When arsenic substituting for phosphorus (As_P) (site 2 of 7) in TaNbMo5P7 (P3m1) (1/21 substitution) is calculated with PET-OMAD-S (machine-learned potential), the substitution energy is 0.91 eV.